Computed values

Formula; Symmetry; System; Method; Median free path (heat carriers) [nm]; Median speed (heat carriers) [km/s]; Median lifetime (heat carriers) [ps]
Ca4P2Te; I-42d; at T = 600 K; r2SCAN+rVV10; 8.2; 2.6; 2.4
Zr5Si4; P41212; at 300 K; r2SCAN; 85; 3.7; 22